Computed values

non-crystalline HfO$_{2}$ with 6.7 surface OH groups per square nanometer, reaction O-H* + GaCl3 → O-GaCl2* + HCl, surface cell area 1.19 nm², p = 10 Pa by transition-state theory on r2SCAN+rVV10 (remark: this method missed its lab check on sticking probabilities; a lower path may exist; an upper limit; includes a surface proton's move; one patch of a glass that a learned potential made; the products lie above the transition state; the saddle covers only an earlier part of the step; with estimated vibrations) → Arrhenius E$_{a}$ of the reaction from the adsorbed state at 250 °C 1.19 eV, log10 of the prefactor of the reaction from the adsorbed state in s⁻¹ at 250 °C 12.3, decadic logarithm of the rate coefficient in s⁻¹ for reaction out of the adsorbed state at 250 °C 0.8